| Crystal | Case | Functional | Remark | Shortest adsorbate–surface Cl–O distance [angstrom] | Shortest H-bond distance r(H···F), surface O-H donor [angstrom] | Maximum adsorption-induced Cl–F bond length change [angstrom] |
|---|---|---|---|---|---|---|
| ClF₃(ads) on β-Si₃N₄(0001), surface termination 6.0 OH/nm² + 6.0 NH/nm² | coverage 0.67 per nm², intact | r²SCAN+rVV10 | the surface is metastable, as it has a lower form; at best metastable, as a reacted form is lower in r2SCAN+rVV10 | 2.26 | 1.71 | 0.176 |